AuSnZr (P-6m2)
functional: r²SCAN
calculated band gap: 0.00 eV

HfSn2SiO8 (Pmmm)
functional: r2SCAN-L
calculated band gap: 2.27 eV